{"compound": "HCl-adsorbed AlN(10-10) (surface density 2.2 HCl nm⁻², no preadsorbed species)", "system": "lateral cell area of 0.93 nm²", "method": "r2SCAN+rVV10", "remark": "from a provisional projection", "arithmetic mean of the H-N ICOHP over added H atoms bonded to 1 N [eV]": -8.53, "ICOBI-derived mean bond order of H–N bonds formed by added H having 1 N in the first coordination shell": 0.83}